[r²SCAN with HSE06 band edges] monoclinic Cu2GeS3, Mn-for-Cu substitution (Mn_{Cu}), Wyck. 4a, frac. coords. 0.0 0.25 0.5, most defect-favoring growth limit (remark: further charges may be stable): defect formation energy at the valence band maximum (q = +1) = -0.01 eV
[r²SCAN with HSE06 band edges] fergusonite LuNbO4 (C2/c, no. 15), Ti-for-Nb substitution (Ti_{Nb}), optimal growth conditions for forming the defect: defect formation energy at the valence band maximum (q = +1) = 0.97 eV, defect formation energy at the valence band maximum (q = 0) = 1.64 eV, defect formation energy at the valence band maximum (q = -1) = 2.60 eV